Formula; Space group; System; Functional; Remark; Result
rhombohedral ScFeCl6; R3; two-dimensional (2D) nanosheet, 2L; HSEsol; -; magnetization M 0.62 μ_B/atom
rock-salt germanium carbide(001) slab; -; slab thickness = 10.8 Å; r2SCAN+D3(BJ); -; calculated band gap 0.00 eV
trigonal SrMg2FeH8(10-10) slab; P-3m1; slab thickness = 3.9 Å; MS2; doubtful: it includes the strain energy of another functional's geometry; surface energy γ 0.54 J/m2
TiAl; C2/m; (001) surface, 13.0 Å film; GGA-PBEsol; -; surface energy γ 2.41 J/m2
CuGaS2; Cm; Mg substituting for Cu, under -1% of biaxial strain in the (10-10) plane, 11.1% Mg; LDA; -; DOS within ~0.4 eV of EF 0.168 states/eV per atom
monoclinic RbAgHfTe3(010) slab; P21/m; slab thickness = 8.3 Å; PW91; -; E_vac − E_VBM 4.47 eV
LuOCl; P4/nmm; -; RPBE; -; calculated band gap 4.72 eV
monoclinic SnMgO2; P21/m; neutral Sn self-interstitial (Sn_i), 32 atoms/cell; PBE0; doubtful; calculated largest eigenvalue gap in the neighborhood of the Fermi level 1.262 eV
orthorhombic Fe2CoCu(110) slab; Pmmm; slab thickness = 4.0 Å; LDA; doubtful; magnetization M 1.69 μ_B/atom
orthorhombic Hf2TiCN2; Imm2; neutral antisite N on the C sublattice (N_C), 30 atoms/cell; GGA-PBE; -; "mean outward displacement of first-shell atoms from the defect site 0.020 Å; largest displacement magnitude among host-lattice atoms 0.041 Å"
monoclinic Hf2GeSi3(100) slab; C2; slab thickness = 8.8 Å; r²SCAN; -; workfunction 4.06 eV
CsCl-type AuMg; -; -; PBE+D3(BJ); doubtful: it includes the strain energy of another functional's geometry; formation energy from the elements -0.63 eV/atom
rutile vanadium(IV) oxide; P42/mnm; substitutional W impurity at the vanadium site (W_V), 1 in every 8 substituted; r²SCAN; -; "DOS within ~0.4 eV of EF 0.348 states/eV per atom; spin polarisation near the Fermi level 99.39 %; net magnetic moment of the simulation cell (spin only) 9.001 μB; max. atomic spin moment ms 1.451 μB"
monoclinic TaNSe; P21/c; -; GGA-PBEsol; -; minimum nearest-neighbour distance 2.033 Å
zinc-blende ZnS; -; neutral S vacancy (V_S), supercell size: 32 atoms, chemical potential limit: S-rich; SevenNet-0 (machine-learned potential); -; defect formation enthalpy ΔHf 3.64 eV
triclinic Ge2SnSiO8; P-1; -; GGA-PBE; -; bulk modulus B0 209 GPa